{"compound": "TiGeSi", "space_group": "Cmcm", "system": "(010) surface, sites: 1", "method": "RPA, on RPBE's structures", "RPA adsorption energy of F [eV]": -0.49}
{"compound": "titanium nitride (TiN)", "system": "(100) face, sites: 1", "method": "RPA, on RPBE's structures", "RPA adsorption energy of F [eV]": -1.51}
{"compound": "rhombohedral ordered Mg0.5Cd0.5O (10-14) surface", "space_group": "R-3m, no. 166", "system": "sites: 1", "method": "the study of adsorption in the RPA (on RPBE's orbitals and r2SCAN's structures)", "RPA adsorption energy of F [eV]": 1.85}
{"compound": "tetragonal AgHf2 (001) surface", "space_group": "I4/mmm, no. 139", "system": "sites: 1", "method": "RPA, on RPBE's structures", "RPA adsorption energy of F [eV]": -1.77}
{"compound": "niobium (Nb)", "system": "(110) face, sites: 1", "method": "RPA, on RPBE's structures", "RPA adsorption energy of F [eV]": -1.85}
{"compound": "MgTi3N4", "space_group": "Cmmm", "system": "(201) surface, sites: 1", "method": "RPA, on RPBE's structures", "RPA adsorption energy of F [eV]": -1.20}
{"compound": "HfTaC2", "space_group": "R-3m", "system": "(10-14) surface, sites: 1", "method": "RPA, on RPBE's structures", "RPA adsorption energy of F [eV]": -1.24}
{"compound": "orthorhombic GaTiSi (010) surface", "space_group": "Cmcm, no. 63", "system": "sites: 1", "method": "RPA, on RPBE's structures", "RPA adsorption energy of F [eV]": -1.70}
{"compound": "monoclinic Zr3Ca2O8 (100) surface", "space_group": "C2/m, no. 12", "system": "sites: 1", "method": "the study of adsorption in the RPA (on RPBE's orbitals and r2SCAN's structures)", "RPA adsorption energy of F [eV]": 1.75}
{"compound": "orthorhombic Zr2Ca3O7 (100) surface", "space_group": "Cmc21, no. 36", "system": "sites: 1", "method": "the study of adsorption in the RPA (on RPBE's orbitals and r2SCAN's structures)", "RPA adsorption energy of F [eV]": 0.50}